When In on Hf's site next to N on O's site in monoclinic HfO2 (P21/c) (charge +3, spin 1/2, on the O site with 3 Hf at a mean 2.08 Å, about C1 symmetry, nucleus: Hf with 7 O at 2.02 to 2.24 Å and 1 N at 2.58 Å, 2.58 Å from the atom with the most spin) is calculated with HSE (remark: the isotropic part lacks core polarization), the isotropic ¹⁷⁷Hf hyperfine coupling a is 14.9 MHz and the axial ¹⁷⁷Hf hyperfine coupling b (A∥ = a + 2b) is 1.04 MHz.
We ran r2SCAN+rVV10 on the band of the O-H stretch of hydrogen-bonded OH bonded to Si (the lower in wavenumber of 2 such; one mode per cell) at the reacting site before the step O-H* + O-Hf(OH)3* → (O)2Hf(OH)2* + H2O (earlier: HfCl4 binds at O-H and loses Cl as HCl, then H2O replaces the grafted group's Cl with OH, releasing HCl (three times)) on amorphous SiO2 with 4.1 OH/nm² (1.5 nm² per periodic cell) (remark: such values missed their lab check in r2SCAN+rVV10; one small patch, and a learned potential made the glass) and found that its harmonic wavenumber is 3127 cm-1 and its harmonic wavenumber with D in place of H is 2286 cm-1.
We ran DD-PBE0 on HSE06 geometries on the silicon–hafnium complex (Si_Al–Hf_Al) in w-aluminum nitride (charge +1, spin 1/2, about C1 symmetry, nucleus: Si with 4 N at 1.73 to 1.78 Å, part of the defect, 3.25 Å from the atom with the most spin) (remark: sensitive to the k-mesh; the isotropic part lacks core polarization) and found that its isotropic ²⁹Si hyperfine coupling a is -76.5 MHz and its axial ²⁹Si hyperfine coupling b (A∥ = a + 2b) is -2.92 MHz.
When the recoil ejection of SiBr from the surface of hydrogen-terminated silicon (100)-(2×1) with singly capped dimer atoms and 5.1 × 10¹⁴ cm⁻² of bromine in place of hydrogen (single trajectory, recoil energy 17.54 eV, whole SiBr group kicked along the outward surface normal, 3 Si–Si bonds to the surface, group's Si atom 2.08 Å below the topmost atom, 1.18 nm² cell, 0 K) is calculated with r2SCAN molecular dynamics, the force pulling the SiBr back (at 76.58 fs) is 1.00 eV/Å, the force pulling the SiBr back (at 89.65 fs) is 0.50 eV/Å and the force pulling the SiBr back (at 102.85 fs) is 0.18 eV/Å.
When a surface Ti atom (bonded to 5 N, and to O of the adsorbate; 0.1 Å below the adsorbate-free surface's top heavy atom; one of 4 alike) beside the adsorbed product of the step W(CO)6 → W(CO)5* + CO* on clean (100)-oriented TiN surface (areal coverage of 0.86 per square nanometer) is calculated with r2SCAN on r2SCAN+rVV10 geometries (remark: the program warned about the relaxation's electronic state; the product may have lower forms), the Bader charge of Ti (ground state) is 1.90 e and the Bader charge of Ti (with the core hole, counting its charge) is 1.52 e.
When an O atom (neighbours Ga at 1.86 Å (which has 4 O), Zn at 2.03 Å (4 O), Zn at 2.05 Å (4 O), Zn at 2.11 Å (5 O)) in amorphous gallium-zinc oxide (2:1 Ga:Zn) (pristine, quenched model 5, 1 eV broadening, energies calibrated against the measured ZnO peak) is calculated with r2SCAN with half a core hole (remark: such values missed their lab check; a learned potential made the glass), the onset of the O K-edge absorption (where the cross-section reaches 0.25 Mb) is 532.41 eV, the centroid of the O K-edge absorption (over 528 to 548 eV) is 539.04 eV, the peak energy of the O K-edge absorption (1st of 2 peaks) is 535.3 eV and the peak energy of the O K-edge absorption (2nd of 2 peaks) is 538.4 eV.
When the oxygen–vacancy complex (O_i–Va_Si) in 4H-silicon carbide (at the h site of Si, total magnetic moment 1 μ_B for q = +1 and 0 μ_B for q = 0) is calculated with DD-r2SCAN (remark: the same atoms are lower as another defect; the spin is unsure; may be a broken-symmetry spin state), the mass-weighted displacement ΔQ between the charge states (+1/0) is 2.66 amu^½ Å and the largest displacement of an atom between the charge states (+1/0) is 0.42 Å.
When the polar Pca2₁ phase of Hf0.5Zr0.5O2 with 3.12 cat.% Be and compensating vacancies on 1.56% of O sites ((001) film, +2% biaxial strain, Zr16Hf15BeO63 SQS cell, homogeneous polarization switching with polar and spacer layers interchanged) is calculated with r2SCAN+rVV10, the mean travel of the anions relative to the cations is 0.461 Å and the effective charge of an anion over its travel is -1.93 e.